{"formula": "Ga2O3 with an amorphous structure", "case": "Ga atom (bonded to 4 O; 3.15 Å from the defect) at an O vacancy (charge +2; the missing O was bonded to 3 Ga; nearest metals Ga at 1.9 Å, Ga at 1.9 Å, Ga at 2.0 Å, Ga at 3.1 Å and Ga at 3.2 Å)", "xc": "r²SCAN", "remark": "not checked against measurements; a learned potential made the glass; without the cell's charged background, about 0.2 eV higher per unit of positive charge; with the core hole its sign may differ", "initial-state ΔBE(Ga 1s) vs. the Ga mean in the defect-free film [eV]": -0.06, "initial-state ΔBE(Ga 1s) vs. the same atom without the defect [eV]": 0.04}